compound & symmetry & functional & remark & ω_max(Γ) [cm^-1] \\
\hline
ScInSe2O8 & P-3m1 & DFT (PBEsol) & without LO-TO splitting & 952 \\